At the DFT-HSE06 level, wurtzite AlN co-doped with Zn (16.7% of cation sites) and Ge (16.7% of cation sites) (cell and ions relaxed to zero stress, one Al32Zn8Ge8N48 SQS cell, single ferroelectric domain) (remark: the same calculation in r2SCAN+rVV10 missed its lab check) shows a piezoelectric constant d33 of 4.0 pm/V, a piezoelectric constant d31 of -1.8 pm/V, a piezoelectric constant d15 of -3.0 pm/V and a piezoelectric constant d33,f of a clamped film (along c) of 2.98 pm/V. At the DFT-HSE06 level, a vacant P site next to a vacant Ga site in 3C-gallium(III) phosphide (charge +1, spin 1/2, about Cs symmetry, nucleus: Ga with 4 P at 2.35 to 2.38 Å, 2.35 Å from the atom with the most spin) shows a net spin on the atom (in its Voronoi cell) of 0.005 electrons, a net s spin on the atom (in its PAW sphere) of -0.004 electrons, a net p spin on the atom (in its PAW sphere) of -0.005 electrons and a net d spin on the atom (in its PAW sphere) of 0.009 electrons.